{"formula": "α-cristobalite SiO₂ (101) with silanol number αOH = 4.9 nm⁻² (single silanols)", "case": "C atom (in a molecule with no bond to the surface; bonded to 2 H, C and S) of intact adsorbed HexSH, coverage 0.61 per nm²", "xc": "r2SCAN ΔSCF on r2SCAN+rVV10 geometries", "remark": "its lab check passed, but had no case like this", "C 1s BE (vs. E_vac of the adsorbate-free surface, one-point calibration to experiment) [eV]": 290.82}
{"formula": "Ru(0001)-p(2×2)-O (θ = 1/4, hcp sites)", "case": "C atom (bonded to 3 H and N; one of 8 alike) of intact adsorbed Mo(NMe2)4, coverage 0.99 per nm²", "xc": "r2SCAN ΔSCF on r2SCAN+rVV10 geometries", "remark": "its lab check passed, but had no case like this; partly dissociated, with a bond stretched by over 18%", "C 1s XPS peak position on a Fermi-referenced binding-energy scale calibrated with one measured line [eV]": 284.92}